Computed values

1. thermal ALD of NiSi2 on Si-terminated NiSi2(111) from Ni(CH2CHCH2)2, then SiH2I2, doses: 10 Pa for 2 s then 100 Pa for 10 s, with 5 s purges: a mean-field microkinetic model on rev-vdW-DF2 (worse than guessing on published processes) (remark: this model missed its lab check; growth from the precursor alone may be false; the model has no sink for the precursor's carbon, so any that stays limits growth; saturation is unsure, as dense layers rebuild the surface; unlimited, CVD-like growth from an endless supply of gas, off the film's composition, with solid C favoured) net Ni growth per cycle (300 °C) 8.4 atoms/nm², net Si growth per cycle (300 °C) 0.00 atoms/nm², net Ni growth per cycle (400 °C) 800 atoms/nm², net Si growth per cycle (400 °C) 0.054 atoms/nm²
2. thermal ALD of NiSi on Ni/Si-terminated NiSi(111) from Ni(PF3)4, then Si2Cl6, then H2, doses: 10 Pa for 2 s then 100 Pa for 10 s then 100 Pa for 10 s, with 5 s purges: a mean-field microkinetic model on rev-vdW-DF2 (worse than guessing on published processes) (remark: this model missed its lab check; no growth of NiSi; that may be false, as this functional puts deposition too far uphill; not yet steady) net Ni growth per cycle (100 °C) 0.00 atoms/nm², net Si growth per cycle (100 °C) 0.0091 atoms/nm², net Ni growth per cycle (200 °C) 0.00 atoms/nm², net Si growth per cycle (200 °C) 0.0089 atoms/nm², net Ni growth per cycle (300 °C) 0.00 atoms/nm², net Si growth per cycle (300 °C) 0.00 atoms/nm²
3. thermal ALD of Ni2Si on Ni-terminated δ-Ni2Si(100) (axes b < a < c) from Ni(dmap)2, then SiCl4, then H2, doses: 10 Pa for 2 s then 100 Pa for 10 s then 100 Pa for 10 s, with 5 s purges, dmap: 1-dimethylamino-2-propoxide: a mean-field microkinetic model on optB88-vdW//rev-vdW-DF2 (worse than guessing on published processes) (remark: this model missed its lab check; growth from the precursor alone may be false; the model has no sink for the precursor's carbon, so any that stays limits growth; no growth of Ni2Si, with solid C favoured; that may be false, as this functional puts deposition too far uphill; not yet steady; a gap in growth may be false, as a full layer can jam in the model) net Ni growth per cycle (100 °C) 0.067 atoms/nm², net Si growth per cycle (100 °C) 0.014 atoms/nm²